Calculated properties

Task: estimate the r2SCAN result for AgY<sub>2</sub>Se (No. 63).
Answer: V<sub>zz</sub> at the Ag nucleus -12.3 ×10²¹ V/m², Ag-site field-gradient asymmetry parameter 0.09, V<sub>zz</sub> at the Se nucleus -2.69 ×10²¹ V/m² and Se-site field-gradient asymmetry parameter 0.50

Q: What does r2SCAN+U give for V2O4F (Cc)?
A: The V<sub>zz</sub> at the F nucleus is 9.10 ×10²¹ V/m² and the F-site field-gradient asymmetry parameter is 0.41.